## BaCuSF (P4/nmm)
DFT (r2SCAN) results
V/N: 19.0 Å^3/atom

## Mn₃Cr₂S₈ (Imm2)
r2SCAN+rVV10 results
V/N: 18.6 Å^3/atom

## RbSi₃As₃ (Cmc2₁), NSP calculation
DFT (r2SCAN) results
formation energy: -0.32 eV/atom

## NaV₃(SO₄)₂(OH)₆ (R-3m)
r2SCAN+U results
calculated E_g^dir: 1.50 eV